Simulation summary

* Pt3Si (No. 12), Ag-for-Pt substitution (Ag_Pt) (site 2 of 3), substituted fraction x = 1/24: PBEsol energy of substitution 0.94 eV
* A15 V3Au, In-for-Au substitution (In_Au), substituted fraction x = 1/8: SevenNet-l3i5 (machine-learned potential) energy of substitution 0.72 eV
* hexagonal MnCoGe, Ga-for-Ge substitution (Ga_Ge), substituted fraction x = 1/12: r²SCAN+rVV10 (remark: doubtful: it includes the strain energy of another functional's geometry) energy of substitution -0.08 eV
* TiPt8 (No. 139): r²SCAN-L DOS near EF (about ±0.4 eV) 0.838 states/eV per atom